Computed values

monoclinic FeNbO2S2 [Pm], at a pressure of 8 GPa by DFT-PBEsol -> DOS near EF (about ±0.2 eV) 0.364 states/eV per atom, spin polarisation near the Fermi level -95.82 %, largest local spin magnetic moment μ_spin 0.914 μB